First-principles data

At the LAK ΔSCF on r2SCAN geometries level, a Hf atom (bonded to 5 O at 2.02 to 2.13 Å and 1 N at 2.19 Å; 2.3 Å into the amorphous HfO2 from the electrode's outer plane) in a stack of HfO$_2$ (amorphous) contacted on both sides by TiN(001) (remark: atoms' shifts narrowly missed their lab check; one small model of the interface; the stack has a lower, rebuilt form; a final state screened by an electron from the metal, up to 1 eV under the poorly screened one; the oxide's binding energies are probably too high) shows a Hf 4f chemical shift with respect to HfF$_4$ vapour (solid's binding energy from the Fermi level, vapour's from the vacuum level) of -8.86 eV.